Calculated properties

[r²SCAN+rVV10] initially clean NbN(100) with 7.7 nm⁻² of N replaced, each by 3 F, 0.78 nm² slab cell (remark: a rebuilt layer, which a real surface needn't reach; r2SCAN+rVV10's magnetism here may be an artefact; the slab may be too thin): Q_Bader (mean, before modification) of surface Nb that ends up bonded to 1 added F = 1.84 e, ⟨q_Bader⟩ after modification, surface Nb coordinated by 1 added F = 1.93 e, average initial length of the Nb–N back bonds left unbroken by the modification, for surface Nb atoms that bond to 1 added F = 2.207 Å, ⟨d(Nb–N)⟩ of the intact back bonds after modification for surface Nb bonded to 1 of the added F atoms = 2.197 Å
[r²SCAN + transition-state theory with a kT/h prefactor] threefold-coordinated Ge with two Si and one Ge neighbours and an unpaired dangling bond, near SiO2 on relaxed Si0.75Ge0.25(001), 1.4 Å into the Si0.75Ge0.25 from interface 1, total charge +1, reaction: Ge-H + H in a bond of the channel → bare Ge + H2 (remark: one path at one site in one model; the reactants have a lower arrangement; the same calculation in HSE06 missed its lab check): log10(k_forward [s⁻¹]), ZPE included, at 125 °C = 4.8, log10(k_forward [s⁻¹]), ZPE included, at 400 °C = 8.3
[HSE] CaF2 in Fm-3m, lanthanum dopant on a calcium site (La_Ca), total magnetic moment 1 μB for q = 0 and 0 μB for q = -1, metastable configuration at q = 0 (remark: such values missed their lab check): ΔE_rel at q = 0, initial geometry q = -1 = 1.30 eV, Huang-Rhys parameter for charge state 0, from the relaxed geometry of charge state -1 = 33, 1D effective phonon energy ħΩ, charge 0, 0/-1 CCD = 31 meV, ΔE_rel at q = -1, initial geometry q = 0 = 1.24 eV, Huang-Rhys parameter for charge state -1, from the relaxed geometry of charge state 0 = 30, 1D effective phonon energy ħΩ, charge -1, 0/-1 CCD = 32 meV
[r²SCAN] amorphous In2O3, O atom (neighbours In at 2.07 Å (which has 5 O), In at 2.12 Å (6 O), In at 2.15 Å (6 O); 2.21 Å from the defect) at an O vacancy (charge +2; the missing O was bonded to 3 In; nearest metals In at 2.0 Å, In at 2.1 Å, In at 2.2 Å, In at 3.4 Å and In at 3.6 Å) (remark: not checked against measurements; a learned potential made the glass; without the cell's charged background, about 0.2 eV higher per unit of positive charge; with the core hole its sign may differ): initial-state chemical shift of the O 1s binding energy from its mean in the defect-free film = 0.29 eV, O 1s binding energy shift without final-state effects, relative to the same atom in the absence of the defect = 0.46 eV
[binary-encounter-Bethe (BEB) theory on G0W0 levels//ωB97X-D3(BJ)] gaseous Ge(SiMe3)Cl3, name: trichloro(trimethylsilyl)germane (remark: not checked against measurements): electron impact energy at maximum σ_ion = 67 eV
[rev-vdW-DF2//r²SCAN+rVV10] CF4/chlorinated m-HfO2(-111) with 2.3 terminal + 6.9 bridging Cl nm⁻², adsorbed without dissociation, 0.76/nm² (remark: not checked against measurements): E_ads (negative for stable adsorption) = -0.16 eV
[PBEsol ΔSCF on r²SCAN+rVV10 geometries] a-SiO2 with OH coverage of 4.1 nm⁻², Hf atom (bonded to 4 O, and to O of the surface) of intact adsorbed Hf(OEt)4, θ = 0.34 nm⁻² (remark: its lab check passed, but had no case like this; one small patch, and a learned potential made the glass; the surface is metastable, as it has a lower form; its calibration, in a metal, may not carry over; at best metastable, as a reacted form is lower; less sure for a transition metal in a compound): Hf 4f7/2 core-level binding energy (CLBE, from the surface's pre-adsorption vacuum level, aligned to one measured peak) = 21.37 eV
[r²SCAN+rVV10] hydrogen-passivated Si(100)-2×1 surface with one hydrogen atom on each dimer atom, etch step I2(g) → I (held as an anion, near the surface but with no covalent bond to it) + I (on a further Si), with the surface's Si-Si parted, and Si-H formed (the first reaction of I2 near the Si-Si back bond of (*Si)SiI3; once the site has reacted with 2 HI), A_cell = 1.18 nm² (remark: the saddle covers only part of the step): scissile I–I bond length in the transition-state geometry = 2.99 Å, lower-bound value of the transition structure's imaginary frequency = 387 cm⁻¹
[r²SCAN] Na at the Σ9 (114)[1-10] symmetric tilt grain boundary in bcc Mo, substituting for Mo 2.9 Å from the boundary plane, one solute atom per 0.84 nm² (remark: this method missed its lab check): solute segregation energy, referenced to a substitutional site in bulk Mo (negative values favour segregation) = -0.04 eV
[rev-vdW-DF2//r²SCAN+rVV10] slab of Ge(111) whose top-layer atoms are each capped with one H, etch step (*Ge)Ge(OH)3 + HF(g) → *GeH + GeF(OH)3(g) (HF breaking the last Ge-Ge back bond; once the site has reacted with 2 H2O), A_cell = 1.25 nm² (remark: not checked against measurements; may include the relief of strain in an etched pit): ΔE (separated reactants → separated products) = -0.12 eV, relative energy of the adsorbed product state (separated reactants = 0) = -0.56 eV, energy required to desorb the volatile reaction product = 0.43 eV
[RPBE//rev-vdW-DF2] reaction SiF4* → SiF3* + F* on Si-terminated IrSi(011) (axes b < a < c) precovered with 15.3 Si per nm², slab cell with a surface area of 1.57 nm² (remark: the surface itself rearranges; the layer is metastable; DFT didn't follow the whole path): Ea,rev (from separately adsorbed products) = 2.20 eV, ETS relative to the gas-phase reactant = 1.14 eV
[r²SCAN-D4/SMD//B3LYP-D4 with no outer waters] the aqueous conversion of [Ce(P2O7)(H2O)6]⁻ (square antiprismatic, doublet, ligand bound by 2 phosphoryl O) to [Ce(P2O7)(H2O)5]⁻ (capped octahedral, doublet, ligand bound by 2 phosphoryl O), balanced by liquid water; ligand, in any protonation state: pyrophosphate (remark: not checked against measurements; Ce's f orbital was held fixed, which can move it by several kJ/mol): standard Gibbs free energy change at 25 °C = 3.3 kJ/mol